Computed values

monoclinic Ba2In2MgP4 [C2/m, monoclinic] by r2SCAN+rVV10 -> theoretical energy gap 0.69 eV
triclinic Mn3NbNi2O24P6 [P1, triclinic] by HSE -> theoretical energy gap 2.67 eV
trigonal Br6LiTlZr [P-31c, trigonal] by r2SCAN+rVV10 -> theoretical energy gap 2.38 eV
AuTe2F [Cm] by HSE -> theoretical energy gap 0.00 eV
trigonal Au2Ge2ScY [P3m1, trigonal] by HSE -> theoretical energy gap 0.00 eV
monoclinic MgRuY [P21/c, monoclinic] by r²SCAN -> theoretical energy gap 0.00 eV
trigonal CsF6GeK [P312, trigonal] by r²SCAN -> theoretical energy gap 6.89 eV
monoclinic Cs2K2O4Os [C2/m, monoclinic] by HSE -> theoretical energy gap 2.01 eV
Cr5Se8 [C2/m] by r²SCAN -> theoretical energy gap 0.00 eV
RbKNa2I4 [P2/m] by r2SCAN+rVV10 -> theoretical energy gap 4.37 eV
orthorhombic FeMo2Pt [Pmmm, orthorhombic] by r²SCAN -> theoretical energy gap 0.00 eV
rhombohedral BaCuPd4Sb2 [R-3m, rhombohedral] by r²SCAN -> theoretical energy gap 0.00 eV